DFT results

amorphous InGaZnO4 quenched at 270 K/ps, O atom (neighbours Ga at 1.87 Å (which has 4 O), Ga at 1.88 Å (4 O), In at 2.20 Å (6 O)), pristine structure from quench run 2, 1 eV line broadening, absolute energy scale set by the measured peak of ZnO by r2SCAN with a full core hole (remark: such values missed their lab check; a learned potential made the glass) → onset of the O K-edge absorption (where the cross-section reaches 0.25 Mb) 532.46 eV, centroid of the O K-edge absorption (over 528 to 548 eV) 538.37 eV, peak energy of the O K-edge absorption (1st of 2 peaks) 534.6 eV, peak energy of the O K-edge absorption (2nd of 2 peaks) 538.2 eV